Crystal	Symmetry	Method	Result
Zn₂HgN₆F₆	C2/m, no. 12	r²SCAN+rVV10	calculated smallest valence-to-conduction band gap at the same k-point 3.771 eV
Mg₄PdAg₂	R3̄m, no. 166	BEEF-vdW	volume 20 Å^3/atom